{"formula": "SrZnIn2Sn", "sg": "I4mm", "xc": "the bands' velocities (r2SCAN, with PBEsol's spin-orbit correction)", "ωp (r2SCAN + SOC correction, if any) [eV]": 3.71}
{"formula": "SrCaSi", "sg": "Pnma", "xc": "r²SCAN", "shear modulus G [GPa]": 25, "modulus of elasticity [GPa]": 61}
{"formula": "PbBrCl", "sg": "Pnma", "xc": "r2SCAN's bands fitted to HSE06's (with spin-orbit coupling)", "HSE06+SOC band gap of the bands used [eV]": 3.69}
{"formula": "Li2CaSiO4", "sg": "I-42m", "xc": "r²SCAN", "remark": "without LO-TO splitting", "highest-frequency Γ mode without LO–TO splitting [1/cm]": 889}
{"formula": "Ag2BeGeSe4", "sg": "I-4", "xc": "HSE06", "calculated lowest direct bandgap [eV]": 1.69}
{"formula": "Li2CuSn", "sg": "F-43m", "xc": "r²SCAN", "calculated density [g/cm³]": 5.32, "decomposition energy ΔEd (compound minus competing phases) [meV per atom]": -11, "cohesive energy (E_coh) [eV atom⁻¹]": 2.91, "N(EF) [per eV per atom]": 0.25}
{"formula": "Th3N4", "sg": "R-3m", "experimental value": "formation enthalpy = -1290 kJ/mol (298 K)", "xc": "HSE06", "formation enthalpy [eV atom⁻¹]": -1.7}
{"formula": "LaTiSbO6", "sg": "P312", "xc": "HSE06", "calculated lowest direct bandgap [eV]": 4.88, "calculated band gap including spin-orbit coupling [eV]": 4.74, "calculated density [g/cm³]": 5.51, "decomposition energy ΔEd (compound minus competing phases) [meV per atom]": -13}
{"formula": "PbSc2Te4", "sg": "P2/m", "xc": "r²SCAN", "formation enthalpy [eV atom⁻¹]": -1.1}
{"formula": "Al2Ge2O7", "sg": "C2/c", "xc": "HSE06", "remark": "without LO-TO splitting", "highest-frequency Γ mode without LO–TO splitting [1/cm]": 992}
{"formula": "BaNiIn2(130) slab", "sg": "Cmcm", "case": "no spin", "xc": "r²SCAN", "electron work function [eV]": 3.3}
{"formula": "LiGaO2", "sg": "Pna21", "xc": "an optimally tuned hybrid (PBE-based, with a spin-orbit correction)", "calculated Eg^dir − Eg (optimally tuned hybrid) [eV]": 0.00}
{"formula": "Fe7Ni5", "sg": "Cmmm", "xc": "r²SCAN", "median-to-maximum ratio of the plasma frequencies along the three principal axes": 0.98, "flat-surface solar absorptance [%]": 33, "luminous transmittance in daylight (10 nm film) [%]": 20, "−ε1/ε2 at 633 nm": 0.24, "optical reflectivity at a wavelength of 633 nm [%]": 61, "polarization-dependent reflectance difference (633 nm) [points]": 2}
{"formula": "Tm2CO", "sg": "C2/c", "xc": "r²SCAN", "remark": "4f moments left out", "total magnetic moment per atom [μ_B/atom]": 0.0}
{"formula": "Be2Sn2As3P", "sg": "C2", "xc": "DD-RSH-CAM with spin-orbit coupling", "calculated energy band gap [eV]": 1.3}
{"formula": "CdIn2Po4", "sg": "I-4", "xc": "r2SCAN+rVV10", "calculated density [g/cm³]": 7.39, "cohesive energy (E_coh) [eV atom⁻¹]": 2.65}
{"formula": "PbAlIO6", "sg": "P312", "xc": "r2SCAN+rVV10", "V/N [A^3/atom]": 13}
{"formula": "Cd4Se3S", "sg": "Pmn21", "xc": "derived from AMSET without the carriers' screening of phonons (r2SCAN's bands fitted to HSE06's, with spin-orbit coupling), and from the phonons' Boltzmann equation (r2SCAN+rVV10)", "peak p-type ZT at 600 K with the lattice thermal conductivity scaled from 300 K": 0.182}
{"formula": "HgGa4P4Se", "sg": "R3m", "xc": "r²SCAN", "V/N [A^3/atom]": 22}
{"formula": "L21 Co2FeAl", "xc": "r²SCAN", "smallest principal value of ħω_p [eV]": 5.74, "median-to-maximum ratio of the plasma frequencies along the three principal axes": 1, "flat-surface solar absorptance [%]": 42, "luminous transmittance in daylight (10 nm film) [%]": 10, "−ε1/ε2 at 532 nm": 0.484, "optical reflectivity at a wavelength of 532 nm [%]": 71}
{"formula": "ZnSc4N3", "sg": "P63/mmc", "xc": "r²SCAN", "rms Fermi velocity [10⁵ m/s]": 3.33, "ωp,a [eV]": 3.51, "plasma energy along the b direction [eV]": 3.51, "Drude plasma frequency for E ∥ c [eV]": 1.30}
{"formula": "RuZn", "sg": "P4/nmm", "xc": "r²SCAN", "V/N [A^3/atom]": 14}
{"formula": "Zn2NiTa2O8", "sg": "C2/c", "case": "temperature: 300, mass of: Zn, mass: 24.3", "xc": "Boltzmann equation in r2SCAN+U, with Zn's mass set to 24.3", "remark": "without scattering by spins", "κph along b (300 K, Peierls–Boltzmann equation, r²SCAN+U, mass substitution on one element) [W/(m·K)]": 4.58, "r²SCAN+U Boltzmann transport lattice thermal conductivity κ_lat along c at 300 K with one element assigned a different mass [W/(m·K)]": 6.55}
{"formula": "In2Sn3S7", "sg": "P21/m", "xc": "HSE06 with spin-orbit coupling where it matters, over all directions", "effective mass of electrons [m0]": 0.57}